Task: estimate the HSE06 result for a scandium-for-silicon substitution paired with a beryllium-for-silicon substitution (Sc_Si–Be_Si) in 4H-carborundum in P63mc (4H polytype, charge -2, spin 1/2, on the hexagonal site of Si and the quasi-cubic site of Si, about Cs symmetry, nucleus: Sc with 5 C at 2.10 to 2.79 Å, part of the defect, 2.11 Å from the atom with the most spin) (remark: transition-metal guests' couplings missed their lab check).
Answer: isotropic ⁴⁵Sc hyperfine coupling constant A_iso 98.0 MHz and axial ⁴⁵Sc HFC parameter b (A_∥ = A_iso + 2b) 32.2 MHz